DFT results

- hexagonal NaSrP (P-62m, hexagonal): r2SCAN hole mass (harmonic mean over directions) 0.368 m_e
- half-Heusler TiIrAs: mBJ hole mass (harmonic mean over directions) 0.448 m_e
- tetragonal SrMgSF2 (P4mm, tetragonal): AM05 (remark: doubtful) hole mass (harmonic mean over directions) 0.838 m_e
- orthorhombic CsAuCdSe2 (Cmme, orthorhombic): r2SCAN (remark: doubtful) hole mass (harmonic mean over directions) 0.814 m_e
- cubic Ra2ScBiO6 (Fm-3m, cubic): LDA (remark: doubtful) hole mass (harmonic mean over directions) 1.186 m_e
- monoclinic ordered In0.25Al0.75Sb0.25As0.75 (Pm, monoclinic): r2SCAN hole mass (harmonic mean over directions) 0.253 m_e
- CdPb5S2Se4 (P1): PBEsol (remark: doubtful) hole mass (harmonic mean over directions) 0.213 m_e
- tetragonal ordered Mg0.4Zn0.6Se (I-4m2, tetragonal): PBEsol hole mass (harmonic mean over directions) 0.325 m_e, shear modulus (Hill average) 21.37 GPa, Young's modulus (Hill average) 57.01 GPa, elastic constant C11 93.94 GPa, elastic constant C12 28.71 GPa
- Sr2Mg4Bi3Sb (Amm2): r2SCAN (remark: doubtful) hole mass (harmonic mean over directions) 0.295 m_e
- orthorhombic Ga2AlNP2 (Imm2, orthorhombic): r2SCAN hole mass (harmonic mean over directions) 0.278 m_e
- trigonal SnPt2S4Se2 (P3m1, trigonal): optB88-vdW hole mass (harmonic mean over directions) 1.347 m_e
- Ba2PbSrO4 (Cmmm): PBEsol (remark: doubtful) hole mass (harmonic mean over directions) 0.937 m_e
- Ga4B3P7 (R3m): PBEsol hole mass (harmonic mean over directions) 0.256 m_e, shear modulus (Hill average) 72.78 GPa, Young's modulus (Hill average) 177.8 GPa, elastic constant C11 197.5 GPa, elastic constant C12 53.05 GPa
- monoclinic NaAsS2 (C2/c, monoclinic): PBEsol hole mass (harmonic mean over directions) 1.212 m_e, shear modulus (Hill average) 15.35 GPa, Young's modulus (Hill average) 38.59 GPa, Poisson's ratio (Hill average) 0.257, longitudinal speed of sound in a polycrystal 3.894 km/s
- CaTlInCl4 (Cm): optPBE-vdW hole mass (harmonic mean over directions) 1.522 m_e
- monoclinic MgPb2SnSe4 (C2/m, monoclinic): r2SCAN hole mass (harmonic mean over directions) 0.208 m_e
- tetragonal ordered Zn0.25Cd0.5Hg0.25S (P-42m, tetragonal): r2SCAN hole mass (harmonic mean over directions) 0.318 m_e, highest zone-centre vibration of the computed cell 298.1 cm⁻¹, energy of mixing from Cd3HgS4 and Zn3HgS4 in the P-43m structure 4.522 meV/atom
- tetragonal YIn2GaN4 (P-42m, tetragonal): optB86b-vdW hole mass (harmonic mean over directions) 1.189 m_e
- tetragonal magnesium boron nitride (Mg3BN3) (P4/mmm, tetragonal), initial symmetry P4/mmm: rSCAN (remark: doubtful) hole mass (harmonic mean over directions) 1.036 m_e
- tetragonal ordered CdGe0.5Si0.5P2 (I-4, tetragonal): LDA hole mass (harmonic mean over directions) 0.218 m_e
- cubic SrCaGe (F-43m, cubic): OFR2 hole mass (harmonic mean over directions) 0.600 m_e
- rhombohedral La2Sc3In2N7 (R3m, rhombohedral): r²SCAN+D3(BJ)+SOC hole mass (harmonic mean over directions) 0.785 m_e
- monoclinic ordered Ba0.2Sr0.4Ca0.4O (C2/m, monoclinic): PBEsol (remark: doubtful) hole mass (harmonic mean over directions) 1.859 m_e
- monoclinic Sn3STe2 (Cm, monoclinic): r2SCAN hole mass (harmonic mean over directions) 0.090 m_e
- trigonal K4SeSO6 (P3m1, trigonal): PBEsol (remark: doubtful) hole mass (harmonic mean over directions) 6.137 m_e
- Cd2ZnSeTeS (Cc): PBEsol+D3(BJ) hole mass (harmonic mean over directions) 0.281 m_e, highest zone-centre vibration of the computed cell 335.1 cm⁻¹
- NbIrSn (F-43m): LDA (remark: doubtful) hole mass (harmonic mean over directions) 0.374 m_e
- tetragonal Ca2IrH5 (I4mm, tetragonal): PBEsol hole mass (harmonic mean over directions) 1.004 m_e, shear modulus (Hill average) 38.79 GPa, Young's modulus (Hill average) 94.15 GPa, elastic constant C11 99.63 GPa, elastic constant C12 36.15 GPa
- cubic Cu8SeO3 (F-43m, cubic): r²SCAN+D4 hole mass (harmonic mean over directions) 0.478 m_e, highest zone-centre vibration of the computed cell 728.1 cm⁻¹
- monoclinic GaAl2NP2 (Cm, monoclinic): MGGAC hole mass (harmonic mean over directions) 0.498 m_e
- LiHfNO (Pmmn): r2SCAN (remark: doubtful) hole mass (harmonic mean over directions) 0.428 m_e
- orthorhombic Mg2Be3S4Se (Imm2, orthorhombic): r2SCAN hole mass (harmonic mean over directions) 0.777 m_e